We ran DFT-PBEsol on L21 Co2SiTi and found that its volume is 11.5 Å³/atom.
We ran DFT-r2SCAN on Al3Cu2Ni3 (P-1) and found that its volume is 11.8 Å³/atom.
We ran SevenNet-l3i5+D3(BJ) (machine-learned potential) on Be3MgTe4 (P-43m) and found that its volume is 24.3 Å³/atom.
We ran DFT-r2SCAN on Al6As2NP3 (Pm) and found that its volume is 19.2 Å³/atom.
When Al2CoNi (P4/mmm) is calculated with rVV10, the volume is 12.0 Å³/atom.
When ZnInF6 (R-3) is calculated with DFT-PBEsol, the volume is 13.8 Å³/atom.
When AlO6ScY2 (R-3) is calculated with MACE-MPA-0 (machine-learned potential), the volume is 11.7 Å³/atom.
When Al5CuRu4 (P4/mmm) is calculated with DFT-PBEsol, the volume is 13.1 Å³/atom.